Compound	Space group	System	Theory	Remark	Result
YNiP2	I-4m2	-	SevenNet-0 (machine-learned potential)	-	lowest optical phonon at the zone centre (negative if imaginary) 132.4 cm⁻¹
Cd4HgS4Te	Imm2	-2% biaxial strain in the (001) plane	LDA	doubtful: the gap is so narrow that the bands may be crossed or inverted	calculated smallest direct gap 0.042 eV